Pd5Al6 [P-3m1], (01-13) surface by r²SCAN => E_vac − EF 4.64 eV
HgCd2O3 [R-3m] by HSE => highest zone-centre vibrational wavenumber from HSE06, excluding the LO shift 673 1/cm, HSE06 differential Raman cross section per unit volume of the most intense peak above 50 cm⁻¹ 1521.8 10⁻⁹ per cm and steradian, sum of HSE06 scattering efficiencies of all Raman peaks above 50 cm⁻¹ excluding longitudinal optical phonons 1948.7 10⁻⁹ per cm and steradian, HSE06 area fraction of the strongest peak in the Raman spectrum 78 %, position of the strongest Raman peak (HSE06) 663 1/cm
BaTeO4 [P21/c] by r²SCAN => LTC in the direction of easiest heat flow at 300 K from the phonon Boltzmann equation at the r2SCAN level 2.68 W/m-K
TiTa2AlC2 [P63/mmc] by r²SCAN => volume per atom 12.9 Å^3/atom
Ag4Au4Sn [I4/mmm] by r²SCAN+rVV10 => shear modulus 24 GPa, elastic modulus (E) 68 GPa
Cu2HgSnSe3S [Cm], temperature: 300 by Boltzmann equation in the hybrid HSE06 (remark: k-mesh untested) => average lattice thermal conductivity at 300 K from the Boltzmann transport equation (HSE06) 2.11 W/m-K, LTC in the most thermally resistive direction at 300 K from the phonon Boltzmann equation at the HSE06 level 1.88 W/m-K, ratio of largest to smallest principal lattice thermal conductivity at 300 K from the phonon Boltzmann equation at the HSE06 level 1.22
YAgTe2 [P-421m] by PBEsol, with HSE06's band energies => electron mobility weighted by the density-of-states effective mass to the power 3/2 48 cm2/V·s, weighted hole mobility μ(m*_DOS/me)^(3/2) 31 cm2/V·s, ab-plane hole mobility μh for tetragonal, trigonal or hexagonal symmetry 120 cm2/V·s, electron mobility along the c axis of a tetragonal, trigonal or hexagonal crystal 120 cm2/V·s, ambipolar carrier mobility 91 cm2/V·s
ThSiTe [I4/mmm] by r²SCAN+rVV10 => magnetization M 0.00 μ_B/atom
La4In4O11 [P1] by AMSET without the carriers' screening of phonons (r²SCAN's bands fitted to HSE06's, with spin-orbit coupling) => polar optical phonon (POP) fraction of intrinsic electron scattering at 900 K 94 %, best-to-worst-axis S²σ ratio at 900 K from AMSET, at the electron concentration that maximizes the best-axis S²σ 95.3, AMSET power factor at 900 K and optimal electron doping along the most favourable axis 6.8 μW/(cm K²), electrical conductivity at an electron concentration of 10¹⁹ cm⁻³ and 900 K (AMSET) 3 S/cm, AMSET carrier mobility at an n-type doping level of 10¹⁹ cm⁻³ and T = 900 K 2 cm2/V·s
AuSn3Se2 [P-3m1] by r²SCAN+rVV10 => heat of formation -0.29 eV/atom
wurtzite MgSe [P63mc] by r²SCAN, of the electrons alone, at long wavelengths => birefringence δ 0.024, optical index n 2.059; vs lab value: MgSe (phase not stated): refractive index = 2.44 (at 589 nm)
KCuHfSe3 [Cmcm] by r²SCAN => volumetric mass density 5.96 g/cm³, energy above the lowest-energy combination of other phases -25 meV per atom, cohesive energy 4.41 eV/atom
Cd2BeO3 [Cmc21] by HSE => magnetization M 0.00 μ_B/atom
CaMnSnO4 [Imma] by r²SCAN+U with independent particles and r²SCAN+U's gap => spread in the absorption edge across light polarizations 0.16 eV, electronic contribution to the relative permittivity at the independent-particle level 3.74, absorption coefficient at 589 nm 0.22 per μm, theoretical maximum solar cell efficiency for a film 50 nm thick 0.5 %
Ta4MoC4 [I4/m] by Ziman's formula (on r²SCAN's electron-phonon coupling, with PBEsol's spin-orbit correction) => d ln ρe-ph/dT at T = 300 K (r2SCAN, SOC-corrected where applicable) 0.420 % per K
SnGe2O6 [P42/mnm] by HSE => calculated electronic band gap 3.29 eV
CaHg5In2 [I4/mmm], (114) surface plane by r²SCAN => E_vac − EF 3.86 eV
RbCuO2 [Cmcm] by r²SCAN+U+rVV10 => shear modulus 16 GPa, elastic modulus (E) 43 GPa
orthorhombic Sb2Se3 [Pnma] by AMSET (on r²SCAN's bands) => electron drift mobility in the photodiode 46.9 cm2/V·s, hole drift mobility in the photodiode 12.0 cm2/V·s
BaSe2S [P21], temperature: 300, bands: hse06, carriers: holes, doping: 19 by derived from HSE06 and from r²SCAN's bands fitted to HSE06's (with spin-orbit coupling) => calculated band gap with SOC 2.04 eV
MgZnSnO4 [Imma] by r²SCAN+rVV10 => volumetric mass density 5.69 g/cm³, energy above the lowest-energy combination of other phases -11 meV per atom, cohesive energy 4.81 eV/atom
SrRh4Sb2 [P42/mnm] by r²SCAN+rVV10 => spin polarization of the current (negative for minority spin) 0.00 %, root-mean-square band velocity at EF 3.83 10⁵ m/s, minimum plasma energy ħω_p over all directions 2.49 eV, product of bulk resistivity and electron mean free path 15.3 10⁻¹⁶ Ω m², resistivity × electron MFP, best axis 7.4 10⁻¹⁶ Ω m², resistivity times electron mean free path along the axis where the product is largest 33.0 10⁻¹⁶ Ω m²
YBi2O4I [P4/mmm] by r²SCAN+rVV10 => heat of formation -2.15 eV/atom
Sc2Mg2Ag [I4/mmm] by isotropic Eliashberg theory in r²SCAN => superconducting critical temperature Tc from the isotropic Eliashberg equations 0.1 K